{"formula": "SiBr4 adsorbed on the hydroxylated monoclinic HfO2 (-111) surface (2.3 terminal OH/nm² and 2.3 bridging OH/nm²)", "case": "undissociated, 0.76 molecules/nm²", "xc": "ωB97M-V//r2SCAN+rVV10", "remark": "not checked against measurements; partly dissociated, with a bond stretched by over 18%; distant slab atoms move, so it may depend on the cell's size; at best metastable, as a reacted form is lower in r2SCAN+rVV10", "E_ad (negative values indicate attraction to the surface) [eV]": -1.89}
{"formula": "an extra Mo atom in fluorosilicate glass (SiOF) with 7% F", "case": "charge +3, mean over cells' lowest sites", "xc": "r²SCAN", "remark": "the glass is a bond-switching model", "Bader partial charge of molybdenum [e]": 2.02, "net magnetic moment (spin) [μ_B]": 3}
{"formula": "NH2/NH-terminated β-Si3N4(0001) (6.0 NH2 nm⁻², 6.0 NH nm⁻²)", "case": "band of the antisymmetric N-C stretch of CH3 bonded to N (mixed with the skeletal bend at Si bonded to two C and two N; one mode per cell) at the reacting site after the step N-H* + SiMe2(NMe2)2 → N-SiMe2(NMe2)* + HNMe2, lateral cell size 1.5 nm²", "xc": "rev-vdW-DF2", "remark": "the product may have lower forms", "average interatomic distance in the bonds that stretch [Å]": 1.457}
{"formula": "N/Ru(0001) with 1.3 N atoms nm⁻² adsorbed on the originally clean surface", "case": "lateral cell area of 0.76 nm²", "xc": "rev-vdW-DF2//r2SCAN+rVV10", "remark": "r2SCAN+rVV10 missed its lab check on level shifts", "work function [eV]": 5.34, "change in work function from the unmodified surface [eV]": 0.11}
{"formula": "first transition state in the aqueous cleavage of the Si-O bond of Si(CH3)-O at a corner of the cage Si4O6, whose other corners bear H (a cluster model of a low-k organosilicate) by HF2⁻", "case": "3 further explicit waters, etchant at 1 mol/L, associative path; at this point: Si-F forms", "xc": "ωB97M-V/SMD//B3LYP-D4", "Wiberg bond index of the Si–O bond to the leaving group": 0.68, "IAO partial charge of the central Si [e]": 1.77, "leaving-oxygen IAO charge [e]": -1.00, "Wiberg bond index of the forming Si–F bond": 0.21}
{"formula": "ZrAl3", "sg": "I4/mmm", "case": "(101) surface, outer planes as cut: Al/Al/Al/Al at depths of 0.0/0.5/1.0/1.5 Å, number 1 by rising energy of 2 such terminations, which differ deeper down, axes: 4.0 × 4.0 × 17.3 Å", "xc": "RPBE//rev-vdW-DF2", "remark": "not checked against measurements", "workfunction [eV]": 4.52, "experiment": "ZrAl3 (phase not stated): work function 3.31 eV (1400 K, approximate)"}
{"formula": "ScHCl", "sg": "R-3m", "case": "DFT-r2SCAN optimised crystal structure", "xc": "r²SCAN", "remark": "without dispersion, so weakly bound layers or chains may lie too far apart", "areal ballistic conductance for transport normal to the (0001) plane [×10¹⁵ S/m²]": 0.00696, "areal ballistic conductance for transport normal to the (10-10) plane [×10¹⁵ S/m²]": 0.129, "areal ballistic conductance for transport normal to the (11-20) plane [×10¹⁵ S/m²]": 0.129, "areal ballistic conductance for transport normal to the (10-11) plane [×10¹⁵ S/m²]": 0.128}
{"formula": "near-interface O vacancy with incorporated NH in model 2 of the a-SiO2/a-InGaZnO4 stack", "case": "2.3 Å into the a-InGaZnO4 from interface 1", "xc": "HSE", "remark": "one site in one model; the passivant doesn't stay bonded at the defect; includes a wider rearrangement of the stack; this method missed its lab check", "defect level (+2/0) above E_V of a-InGaZnO4 [eV]": 1.59}
{"formula": "atomic P on the ferromagnetic Co(0001) surface", "case": "phosphorus coverage of 2.1 nm⁻², most stable position", "xc": "rev-vdW-DF2", "height h of P above the top atoms of the bare surface [Å]": 1.59, "d_min(P–Co) [Å]": 2.17, "net charge on phosphorus (Bader partitioning) [e]": -0.14, "change in the slab's magnetic moment [μB]": -1.4}
{"formula": "vitreous Al2SiO5", "case": "one He atom, lowest-energy solute site in one amorphous cell, centred 2.96 Å from the nearest atom of the solute-free host, minimum solute–host separation r(He–O) = 2.97 Å", "xc": "PBE0-D3(BJ) on r2SCAN+rVV10 geometries", "remark": "not checked against measurements; a learned potential made the glass", "E_sol (vs. free gas, < 0 if bound) [eV]": -0.05}
{"formula": "Si(100)-(2×1), with one Cl on each dimer atom", "case": "(tert-butyl)phosphine adsorbed, 1.18 nm² cell, gas at 10 Pa", "xc": "transition-state theory on ωB97M-V//r2SCAN+rVV10", "remark": "not checked against measurements", "lg θ_eq for molecular adsorption at 250 °C, with no reactions considered": -9.4}
{"formula": "dissociative electron attachment to gas-phase MoCl5(SH) forming SH⁻ and MoCl5", "xc": "PBE0-D3(BJ)//ωB97X-D3(BJ)", "remark": "not checked against measurements", "thermochemical threshold at 0 K [eV]": -1.44}